DFT results

Crystal	System	Theory	Remark	(-3/-4) charge transition level above the VBM of 4H-SiC [eV]
a Si vacancy near the interface of nitrided SiO2 on the polar faces of 4H-SiC	3.8 Å into the 4H-SiC from interface 2, the C face, (000-1), of 4H-SiC against nitrided SiO2, at a site bonded to 4 C	r2SCAN meta-GGA	one site in one model; one charge is only metastable; the same calculation in HSE06 missed its lab check	3.02